ordered Ga₀.₇₅Al₀.₂₅P (space group P4̄3m), Er substitutional on Al, alloy with an ordered atomic arrangement by DFT-HSE06 → only stable charge state 0.00 e
ordered In₀.₂₅Al₀.₇₅P (space group P4̄3m), Y substitutional on In, alloy with an ordered atomic arrangement by DFT-HSE06 → only stable charge state 0.00 e
monoclinic arsenic(III) selenide, Te substitutional on Se, 4e Wyckoff site, 2 As neighbours, mean distance 2.45 Å by DFT-HSE06 (remark: a further charge may be stable) → only stable charge state 0.00 e
ordered Ga₀.₈₇₅Al₀.₁₂₅As (space group F4̄3m), La substitutional on Ga, ordered alloy, Wyckoff position 4a, coordinated by 4 As at an average distance of 2.46 Å by r²SCAN with HSE06 band edges → only stable charge state 0.00 e
ordered In₀.₅Al₀.₅P (space group P4̄m2), Sc substitutional on Al by DFT-HSE06 → only stable charge state 0.00 e
wurtzite cadmium(II) selenide, Te substitutional on Se by DFT-HSE06 → only stable charge state 0.00 e
Bi3SbTe6 (space group R-3m), S on Te's site, an ordered alloy, on the 6c site with 3 Bi neighbours at a mean 3.07 Å by DFT-HSE06 (remark: this method missed its lab check) → only stable charge state 0.00 e
ordered Mg₀.₇₅Cd₀.₂₅Te (space group P4̄3m), Zn substitutional on Mg, alloy with an ordered atomic arrangement by r²SCAN+rVV10 with HSE06 band edges → only stable charge state 0.00 e
ordered AlSb₀.₇₅As₀.₂₅ (space group P4̄3m), interstitial Ar atom, alloy with an ordered atomic arrangement by DD-RSH-CAM (remark: a lower state may be missing; this method missed its lab check) → only stable charge state 0.00 e
tellurobismuthite (bismuth(III) telluride), Gd substitutional on Bi by r²SCAN+rVV10 with HSE06 band edges (remark: this method missed its lab check) → only stable charge state 0.00 e
Pb₂ZrTiO₆ (lead zirconate titanate 50/50) (space group R3m), Gd substitutional on Pb, substitutional site 3a, coordination number 9 with O ligands, mean bond length at the site 2.77 Å by r²SCAN with HSE06 band edges (remark: a further charge may be stable; this method missed its lab check) → only stable charge state 1 e
luzonite Ga3AlAs4 (space group P-43m), interstitial Ar, an ordered alloy by DD-RSH-CAM (remark: a lower state may be missing; this method missed its lab check) → only stable charge state 0.00 e
ordered Mg₀.₁₂₅Zn₀.₈₇₅Se (space group F4̄3m), Co substitutional on Mg, alloy with an ordered atomic arrangement by DFT-HSE06 (remark: this method missed its lab check) → only stable charge state 0.00 e
tetragonal BaTiO3 (space group P4mm), Sr on Ba's site by DFT-HSE06 (remark: the perfect host is probably unstable at 0 K; a further charge may be stable) → only stable charge state 0.00 e
ordered Ga₀.₂₅Al₀.₇₅P (space group P4̄3m), Y substitutional on Al, alloy with an ordered atomic arrangement by DFT-HSE06 → only stable charge state 0.00 e
ordered Mg₀.₂₅Zn₀.₇₅Se (space group P4̄3m), Cd substitutional on Zn, alloy with an ordered atomic arrangement by DD-RSH-CAM → only stable charge state 0.00 e